Computed values

According to r2SCAN+U, monoclinic HMnO3Sb [#9] has a ΔEf of -1.54 eV/atom.